[DFT-r2SCAN] Sr2Pt5Si3 (space group Ibam, orthorhombic): permittivity at 633 nm (ε1) = -7.9, permittivity at 633 nm (ε2) = 15
[DFT-r2SCAN] Cu2PdGe (space group I-4m2, tetragonal): permittivity at 633 nm (ε1) = -6.5, permittivity at 633 nm (ε2) = 15
[DFT-r2SCAN] CoAlSi (space group P21/m, monoclinic): permittivity at 633 nm (ε1) = 3.6, permittivity at 633 nm (ε2) = 12
[DFT-r2SCAN] ScVRu2 (space group P4/mmm, tetragonal): permittivity at 633 nm (ε1) = 9.8, permittivity at 633 nm (ε2) = 49
[DFT-r2SCAN] Sc6GaP2S3 (space group C2/m): permittivity at 633 nm (ε1) = 1.9, permittivity at 633 nm (ε2) = 10
[DFT-r2SCAN] CaMg2Au2In2 (space group R-3m): permittivity at 633 nm (ε1) = -7.1, permittivity at 633 nm (ε2) = 8.7
[DFT-r2SCAN] Hf4PtGa3 (space group Pmm2, orthorhombic): permittivity at 633 nm (ε1) = -0.88, permittivity at 633 nm (ε2) = 17
[DFT-r2SCAN] ZrPdAuZn (space group F-43m, cubic): permittivity at 633 nm (ε1) = 0.12, permittivity at 633 nm (ε2) = 8.7
[DFT-r2SCAN] Y3Ga2Al7 (space group Cmmm, orthorhombic): permittivity at 633 nm (ε1) = -1.1, permittivity at 633 nm (ε2) = 25
[DFT-r2SCAN] Ru2Si (space group I4/mmm, tetragonal): permittivity at 633 nm (ε1) = -3.4, permittivity at 633 nm (ε2) = 30
[DFT-r2SCAN] Sc4IrZnGa2 (space group R-3m, rhombohedral): permittivity at 633 nm (ε1) = 2.2, permittivity at 633 nm (ε2) = 17
[DFT-r2SCAN] TiVRu2 (space group P4/mmm): permittivity at 633 nm (ε1) = 21, permittivity at 633 nm (ε2) = 38
[DFT-r2SCAN] W3Ru (space group Pm-3n, cubic): permittivity at 633 nm (ε1) = -1.3, permittivity at 633 nm (ε2) = 34
[DFT-r2SCAN] WNiPt2 (space group Pmmm): permittivity at 633 nm (ε1) = -0.41, permittivity at 633 nm (ε2) = 36
[DFT-r2SCAN] Sc3RhGa3 (space group C2/m, monoclinic): permittivity at 633 nm (ε1) = -1.3, permittivity at 633 nm (ε2) = 16
[DFT-r2SCAN] MgRh2P (space group Cmcm, orthorhombic): permittivity at 633 nm (ε1) = 3.1, permittivity at 633 nm (ε2) = 12
[DFT-r2SCAN] LaPd5P (space group P4/mmm, tetragonal): permittivity at 633 nm (ε1) = 7.0, permittivity at 633 nm (ε2) = 21
[DFT-r2SCAN] MnNiRhGe (space group I-4m2, tetragonal): permittivity at 633 nm (ε1) = 3.1, permittivity at 633 nm (ε2) = 18
[DFT-r2SCAN] FeB-type ZrGe: permittivity at 633 nm (ε1) = 2.0, permittivity at 633 nm (ε2) = 18
[DFT-r2SCAN] Sr2RhCuAl4 (space group Amm2, orthorhombic): permittivity at 633 nm (ε1) = -5.5, permittivity at 633 nm (ε2) = 9.5
[DFT-r2SCAN] TmNi10Si2 (space group P4/nmm, tetragonal): permittivity at 633 nm (ε1) = -5.7, permittivity at 633 nm (ε2) = 23
[r2SCAN+rVV10] La6P3Se2S (space group C2/m, monoclinic): permittivity at 633 nm (ε1) = 4.4, permittivity at 633 nm (ε2) = 0.83
[DFT-r2SCAN] TaFeNiRu (space group Pmmm, orthorhombic): permittivity at 633 nm (ε1) = 12, permittivity at 633 nm (ε2) = 42
[DFT-r2SCAN] Mg2TiZn3 (space group P4/mmm, tetragonal): permittivity at 633 nm (ε1) = -4.6, permittivity at 633 nm (ε2) = 25